First-principles data

r2SCAN run on Mg3Ni7As4 (C2/m) finished: reflectance at 450 nm = 46 %, reflectance at 550 nm = 48 %, reflectance at 633 nm = 50 %, reflectance at 650 nm = 50 %
r2SCAN run on TiAsTe (Immm) finished: reflectance at 450 nm = 52 %, reflectance at 550 nm = 49 %, reflectance at 633 nm = 50 %, reflectance at 650 nm = 50 %
r2SCAN run on Nb6Ru2Al (C2/m) finished: reflectance at 450 nm = 58 %, reflectance at 550 nm = 63 %, reflectance at 633 nm = 64 %, reflectance at 650 nm = 64 %
r2SCAN run on Ag5Sb (C2/m) finished: reflectance at 450 nm = 68 %, reflectance at 550 nm = 65 %, reflectance at 633 nm = 67 %, reflectance at 650 nm = 68 %